Simulation summary

| crystal | system | theory | remark | result |
|---|---|---|---|---|
| Si(100)-(2×1), with one OH and one H on each dimer, and every OH on the same side of the row | reaction O-H* + O-Sn(NMe2)3* → (O)2Sn(NMe2)2* + HNMe2 (later ligand exchange; following O-H* + Sn(NMe2)4 → O-Sn(NMe2)3* + HNMe2; the grafted Sn is bonded to one O of the surface), 1.18 nm² cell | transition-state theory on HSE06-D3(BJ)//r2SCAN+rVV10 with a CCSD(T) cluster correction | r2SCAN+rVV10 missed its lab check on barriers; may be largely strain | log10 of the first-order rate constant for barrier crossing in 1/s at 100 °C 7.5; log10 of the first-order rate constant for barrier crossing in 1/s at 200 °C 8.6; log10 of the first-order rate constant for barrier crossing in 1/s at 300 °C 9.2; log10 of the first-order rate constant for barrier crossing in 1/s at 400 °C 9.7 |
| α-cristobalite SiO2(101) with a single-silanol density of 4.9 nm⁻² | reaction Mg-O-H* + TiCl4 → Mg-O-TiCl3* + HCl (next cycle's ligand exchange; following O-H* + MgCp2 → O-Mg(C5H5)* + CpH and then O-Mg(C5H5)* + H2O → O-Mg(OH)* + CpH; the grafted Mg is bonded to two O and one OH of the surface), 1.63 nm² cell | transition-state theory on HSE06-D3(BJ)//r2SCAN+rVV10 | r2SCAN+rVV10 missed its lab check on barriers; other bonds change too; the products lie above the transition state; the reference surface relaxed to a lower form; the starting fragment isn't quite the equation's | log_10 k(100 °C) for barrier crossing by the adsorbed reactant (k in s⁻¹) 3.3; log_10 k(200 °C) for barrier crossing by the adsorbed reactant (k in s⁻¹) 5.3; log_10 k(300 °C) for barrier crossing by the adsorbed reactant (k in s⁻¹) 6.6; log_10 k(400 °C) for barrier crossing by the adsorbed reactant (k in s⁻¹) 7.5 |